Crystal & Symmetry & Method & Shear modulus [GPa] & Young's modulus [GPa] & Poisson ratio & Density [g/cm³] & Hydrostatic bulk modulus [GPa] & Universal anisotropy index & experiment \\
\hline
Sr2Pd4ZnGe3 & P-4m2 & r2SCAN & 25.6 & 70.3 & 0.37 & 7.45 & 92.6 & 1.4 & - \\
Ba6N2Te3 & R-3c & r2SCAN+rVV10 & 20.5 & 51.8 & 0.26 & 5.52 & 36.1 & 0.41 & - \\
TaNb₁₄Ge (tantalum niobium germanide) & No. 123 & r2SCAN & 35.7 & 100 & 0.40 & 9.02 & 174 & 0.50 & - \\
PdPtSi₂ (palladium platinum silicide) & No. 11 & r2SCAN & 75.9 & 199 & 0.31 & 9.94 & 174 & 0.36 & - \\
CoGe(BO3)2 & R-3 & r2SCAN+U & 98.5 & 251 & 0.27 & 4.73 & 177 & 0.89 & - \\
Au6Sn2Sb & C2/m & r2SCAN & 12.3 & 35.3 & 0.43 & 13.8 & 80.7 & 1.6 & - \\
Sc-Zr-Zn compound Sc₂Zr₃Zn₂ & No. 160 & r2SCAN & 43.7 & 112 & 0.28 & 5.66 & 85.2 & 0.98 & - \\
HfMoN (hafnium molybdenum nitride) & No. 129 & r2SCAN & 157 & 394 & 0.26 & 12.1 & 268 & 0.18 & - \\
RbEu₃F₁₀ (rubidium europium fluoride) & No. 225 & r2SCAN & 40.5 & 105 & 0.30 & 5.84 & 87.3 & 0.03 & - \\
Ti-Ta-Mo compound Ti₄Ta₄Mo₃ & No. 12 & r2SCAN & 62.8 & 169 & 0.34 & 10.7 & 180 & 0.27 & - \\
Mg-Rh-Au compound Mg₃Rh₂Au & No. 123 & r2SCAN & 57.9 & 149 & 0.29 & 8.48 & 116 & 0.42 & - \\
Sc₃Zn₄Ge₂ (scandium zinc germanide) & No. 189 & r2SCAN & 69.8 & 169 & 0.21 & 5.93 & 97.6 & 0.28 & - \\
Co-Zn-Ga compound Co₄ZnGa₁₁ & No. 10 & r2SCAN & 67.0 & 168 & 0.25 & 7.28 & 113 & 0.43 & - \\
Y2Rh4InGe3 & P-4m2 & r2SCAN & 32.1 & 89.6 & 0.40 & 8.40 & 144 & 1.2 & - \\
La₈Rh₂C (lanthanum rhodium carbide) & No. 12 & r2SCAN & 11.5 & 28.8 & 0.26 & 6.47 & 17.3 & 2.5 & - \\
Sr₃FeN₃ (strontium iron nitride) & No. 176 & r2SCAN & 36.2 & 90.6 & 0.25 & 4.52 & 58.9 & 0.12 & - \\
Bi2GeTe4 & R-3m & r2SCAN+rVV10 & 22.1 & 54.1 & 0.22 & 7.31 & 30.5 & 1.5 & density = 7.512 g/cm³ (trigonal, X-ray density) \\
Ti-Nb-Ir compound TiNbIr₂ & No. 123 & r2SCAN & 113 & 295 & 0.31 & 14.2 & 260 & 0.33 & - \\
Sc₂ZrSnB (scandium zirconium tin boride) & No. 123 & r2SCAN & 79.9 & 189 & 0.18 & 5.18 & 99.9 & 0.17 & - \\
Ti₅S₂ (titanium sulfide) & No. 15 & r2SCAN & 60.1 & 158 & 0.32 & 4.72 & 143 & 0.33 & - \\
La₃IrAl₃Ge₂ (lanthanum iridium aluminum germanide) & No. 189 & r2SCAN & 46.0 & 116 & 0.26 & 6.83 & 80.0 & 1.3 & - \\
Y-Pt-Au-Ga compound Y₂PtAuGa₄ & No. 38 & r2SCAN & 63.7 & 161 & 0.26 & 9.48 & 111 & 0.38 & - \\
Sr-Ir-Zn compound Sr₂IrZn & No. 160 & r2SCAN+rVV10 & 11.2 & 29.7 & 0.33 & 5.62 & 23.0 & 4.0 & - \\
BGeZr₃ & No. 63 & r2SCAN & 71.6 & 182 & 0.27 & 6.48 & 129 & 1.6 & - \\